Computed values

BeMgSe₂ in I4̄2d by DFT (r2SCAN) → bulk modulus 64 GPa